Simulation summary

Crystal; Space group; Case; Method; Remark; Result
tetragonal FeWO4Cl; P4/nmm; -; rVV10; not the ground state; net magnetic moment 0.7 μB per atom
rhombohedral Rb3SbF6; R3; oxygen replacing fluorine (site 1 of 2), site fraction 1/24; r2SCAN meta-GGA; -; "net spin moment of the cell 1 μB; largest spin moment on one atom 0.299 μB"
trigonal RuCu3Al6; P3m1; silicon replacing aluminum (site 3 of 6), site fraction 1/24; HSE06 hybrid DFT; -; density of states within about 0.4 eV of the Fermi level 0.167 states/eV per atom
tetragonal Ni6SbTe2; I4mm; -; r2SCAN meta-GGA; -; volume 15 Å³ per atom